amorphous InGaZnO4 of low density (5.24 g/cm³), H atom (neighbours In at 1.80 Å (which has 4 O), Zn at 2.17 Å (4 O); nearest O at 2.65 and 2.98 Å) at an O vacancy holding one H (charge +1; as H on metal; the missing O was bonded to 2 In and 2 Zn; nearest metals In at 2.2 Å, Zn at 2.3 Å, Zn at 3.2 Å, In at 3.3 Å and Ga at 3.5 Å) / DFT (r2SCAN) (remark: such values missed their lab check, which had only other elements; a learned potential made the glass; includes a lasting rearrangement of the glass) / quadrupole coupling C_Q of ²H 0.044 MHz / field-gradient asymmetry η 0.25